the reaction Ir(EtCp)(chd)* → Ir(cyclo[CH2CHCHCHCHCH])(EtCp)* + H* on Ir(111) precovered with 5.6 CO per nm² (1.61 nm² cell, chd: 1,3-cyclohexadiene) was studied in harmonic transition-state theory on optB88-vdW//rev-vdW-DF2 (remark: the same calculation in rev-vdW-DF2 missed its lab check on clean surfaces' barriers; any barrier to entering the layer is left out; may be too fast, as any rise to the separated fragments isn't counted), where its base-10 logarithm of the reaction probability per incident gas molecule at 300 °C, if not blocked by the layer equals 0.0.

HBr dissociation (HBr* → Br* + H*) on Al₃Ta(110), Al terminated, at a Br precoverage of 7.2 per nm² (A = 1.4 nm²) was studied in harmonic transition-state theory on optB88-vdW//rev-vdW-DF2 (remark: the same calculation in rev-vdW-DF2 missed its lab check on clean surfaces' barriers; the layer has a lower arrangement that the search missed; the surface itself rearranges; may include a further rebuilding of the surface; any barrier to entering the layer is left out; the saddle is mainly another motion than the bond's breaking), where its base-10 logarithm of the reaction probability per incident gas molecule at 300 °C, if not blocked by the layer equals -3.1.